ordered AlP0.5As0.25Sb0.25 [Cm] / PBEsol / hole mass (harmonic mean over directions) 0.255 m_e / shear modulus (Hill average) 38.81 GPa / Young's modulus (Hill average) 98.75 GPa / Poisson's ratio (Hill average) 0.272 / Vickers hardness (empirical estimate) 5.860 GPa
In3GaAlP5 [Imm2], +5.4% shear strain between [100] and [010] / LAK / hole mass (harmonic mean over directions) 0.274 m_e
CdPb2As2 [Cmc21], +3% [100]/[001] shear strain / rev-vdW-DF2 (remark: doubtful) / hole mass (harmonic mean over directions) 0.200 m_e
ordered Mg0.4Zn0.6O [Cm], under biaxial strain of -0.5% in the (001) plane / r²SCAN (remark: doubtful) / hole mass (harmonic mean over directions) 0.844 m_e